Computed values

1. NbIr$_{2}$Al intermetallic (Fm-3m, no. 225): BLYP volume 16.2 Å³/atom
2. Pt$_{2}$HfSe$_{5}$Te (P3m1, no. 156), on the lattice of VPt2Se5Te: LDA density of states within about 0.2 eV of the Fermi energy 0.204 states/eV per atom